Computed values

We ran CHGNet 0.3.0 (machine-learned potential) on ZnPbTi4N2 (space group P-6m2) (-0.8% biaxial strain in the (0001) plane) and found that its E_strained − E_unstrained is 1.247 meV/atom and its average in-plane stress (tensile positive) is -1.699 GPa. We ran PET-OMat-S (machine-learned potential) on Ni9ZnSn2 (space group No. 123) and found that its lowest zone-centre optic mode frequency (negative when imaginary) is 89.94 cm^-1. We ran SCAN+rVV10 on MnFe2B4 (space group No. 71) and found that its total magnetic moment per atom is 0.76 μB/atom. When Sc4InGaN2 (space group No. 187) is calculated with HSE06, the density of states within about 0.2 eV of the Fermi energy is 0.411 states/eV per atom. We ran TPSS on HfNi2Si2 (space group No. 139) (+0.5% uniaxial strain along [110]) and found that its density of states within about 0.2 eV of the Fermi energy is 0.509 states/eV per atom. We ran AM05 on ZnTe (space group No. 186) (+1% biaxial strain in the (0001) plane) and found that its E_strained − E_unstrained is 1.586 meV/atom and its average in-plane stress (tensile positive) is 1.000 GPa. We ran GGA-PBEsol on Sc4RhAu2Ga (space group No. 166) and found that its K0 is 115 GPa. We ran LDA on PbSn2ZnTe4 (space group No. 25) (remark: doubtful: it includes the strain energy of another functional's geometry) and found that its formation energy per atom is -0.19 eV atom⁻¹. We ran r2SCAN+rVV10 on SnPt2Se6 (space group No. 12) and found that its ⟨d⟩ from the Sn site to its 6 NNs is 2.701 angstrom. When Ti3Si5C8 (space group No. 156) is calculated with sX-LDA, the computed Eg is 1.26 eV. We ran r2SCAN+D3(BJ) on Cd2SeO (space group No. 115) and found that its conduction-band effective mass is 0.07 m0. When Al2PAs (space group No. 31) (+2.4% uniaxial strain along [010]) is calculated with evGW0@r2SCAN, the computed Eg is 2.28 eV. When Pb2LaTaO6 (space group No. 148) is calculated with SOGGA, the mean atomic volume is 15.2 A^3/atom. We ran r²SCAN on PbGeSi (space group No. 164) (remark: doubtful) and found that its density of states within about 0.2 eV of the Fermi energy is 0.476 states/eV per atom. When Ti3GaVSe8 (space group No. 160) is calculated with HSE06, the total magnetic moment per atom is 0.15 μB/atom. We ran r²SCAN on ScP (space group No. 187) (-1.5% uniaxial strain along [11-20]) and found that its length of lattice vector c is 3.349 angstrom, its D_calc is 3.238 g/cm3, its mean nearest-neighbour distance is 2.694 angstrom, its shortest P–X distance (X in the first shell) is 2.694 angstrom, its largest P–ligand distance in the first coordination shell is 2.706 angstrom and its average transverse strain is 0.339 %. In experiments on unstrained ScP (Fm-3m), the density is 3.28 g/cm³ (X-ray).